First-principles data

According to r2SCAN meta-GGA, a Ga atom (bonded to 4 O; 2.77 Å from the defect) at an O vacancy (charge +2; the missing O was bonded to 1 In, 1 Ga and 2 Zn; nearest metals Zn at 1.9 Å, In at 2.4 Å, Zn at 2.8 Å, Ga at 2.8 Å and Ga at 3.6 Å) in amorphous InGaZnO_x (In/Ga/Zn molar ratio 2/1/1) (remark: such values missed their lab check; a learned potential made the glass; includes a lasting rearrangement of the glass) has a ⁷¹Ga QCC (C_Q) of 18.4 MHz and an electric field gradient asymmetry parameter of 0.13.
According to LAK on r²SCAN geometries, a Ga atom (neighbours O at 1.84, 1.84 and 1.94 Å; H at 1.54 Å; nearest metal Ga at 3.04 Å; 1.54 Å from the defect) at an O vacancy holding two H (charge 0; as two H on metals; the missing O was bonded to 2 In and 1 Ga; nearest metals In at 2.0 Å, Ga at 2.0 Å, In at 2.9 Å, Ga at 3.6 Å and Ga at 3.9 Å) in InGaZnO₄ in the amorphous phase (remark: such values missed their lab check; a learned potential made the glass; includes a lasting rearrangement of the glass) has a ⁷¹Ga QCC (C_Q) of -25.8 MHz and an electric field gradient asymmetry parameter of 0.55.
At the r2SCAN meta-GGA level, a Ga atom (bonded to 4 O; 3.77 Å from the defect) at interstitial H (charge -1; as H on metal; nearest metals Zn at 1.7 Å, In at 2.0 Å, Zn at 3.0 Å, In at 3.0 Å and Zn at 3.5 Å) in amorphous InGaZnO_x (In/Ga/Zn molar ratio 2/1/3) (remark: such values missed their lab check; a learned potential made the glass; usually not the lowest form at this charge) shows a ⁷¹Ga QCC (C_Q) of -9.4 MHz and an electric field gradient asymmetry parameter of 0.68.
According to LAK on r²SCAN geometries, a Ga atom (bonded to 4 O; 3.94 Å from the defect) at an O vacancy holding one H (charge +1; as H on metal; the missing O was bonded to 2 In and 2 Zn; nearest metals Zn at 1.8 Å, Zn at 1.9 Å, In at 2.2 Å, In at 2.6 Å and Ga at 3.4 Å) in amorphous In-Ga-Zn oxide (In:Ga:Zn = 2:1:2) (remark: such values missed their lab check; a learned potential made the glass) has a ⁷¹Ga QCC (C_Q) of -9.1 MHz.